DFT (r2SCAN) gives Sr2Pd2Au2SiGe3 (C2) a mass per unit volume of 8.440 g/cm3, a mean nearest-neighbour distance of 2.672 Å, a lattice parameter along the a axis of 6.294 Å, a lattice constant b of 10.15 Å, a lattice parameter c of 6.331 Å and an angle β between the conventional lattice vectors a and c of 90.08 °.

r2SCAN-L gives intermetallic AgCuAl₆ (#225) a V/N of 16 Å^3/atom.

SevenNet-l3i5 (machine-learned potential) predicts that intermetallic RuRhNiAl₃ (#99) has a second-order elastic constant C44 of 54.62 GPa, a VRH Poisson's ratio of 0.372, a longitudinal wave velocity of the polycrystalline aggregate of 6.137 km/s, a S-wave velocity of the polycrystalline material of 2.766 km/s and a ΘD (elastic) of 393.0 K.

DFT (r2SCAN) predicts that HgCdSeTe (#6) (-0.8% uniaxial strain along [001]) has an E_strained − E_unstrained of 0.263 meV atom⁻¹ and a longitudinal stress in uniaxial tension (+) or compression (−) of -0.326 GPa.

DFT (r2SCAN) predicts that NaLiBe₂P₂ (sodium lithium beryllium phosphide) (#164) has a directionally averaged hole effective mass (harmonic mean) of 0.441 mₑ, a G_VRH of 44.41 GPa, a Young's modulus E in the Hill approximation of 105.5 GPa, a second-order elastic constant C11 of 202.9 GPa and a second-order elastic constant C12 of 44.27 GPa.

DFT (PBEsol) gives intermetallic TiCoAl (#107) (-1.5% uniaxial strain along [001], other dimensions held) a resistivity–mean free path product in the basal plane of 11.92 10⁻¹⁶ Ω m², a ρλ along the c-axis of 13.02 10⁻¹⁶ Ω m², an E_strained − E_unstrained of 1.970 meV atom⁻¹ and a longitudinal stress in uniaxial tension (+) or compression (−) of -3.058 GPa.

hybrid DFT (HSE06) predicts that In3Al3N5As (P3m1) has a calculated energy gap of 0.0 eV.

hybrid DFT (HSE06) predicts that Ni₄MgSb (nickel magnesium antimonide) (#12) has a V/N of 13 Å^3/atom.